First-principles data

With PET-OMat-S (machine-learned potential), we obtain for Ti2Sn (P63/mmc) (-0.5% isotropic strain within the (0001) plane) an energy relative to the unstrained cell of 0.865 meV/atom and a mean in-plane stress, positive in tension of -1.524 GPa.

With PET-MAD-S 1.6 (machine-learned potential), we obtain for ordered Cd0.5Zn0.5WO4 (P2) (+0.8% isotropic strain within the (100) plane) an energy relative to the unstrained cell of 0.935 meV/atom and a mean in-plane stress, positive in tension of 1.574 GPa.

With SevenNet-0 (machine-learned potential), we obtain for a sheet of Mo3S4Se2 (+1% biaxial strain in its plane) an energy relative to the unstrained cell of 2.788 meV/atom and a mean in-plane stress, positive in tension of 1.446 N/m.

With Stillinger-Weber (force field), we obtain for sphalerite (ZnS) (-1% strain applied along the [110] axis) an energy relative to the unstrained cell of 0.412 meV/atom and a uniaxial stress, positive in tension of -0.699 GPa.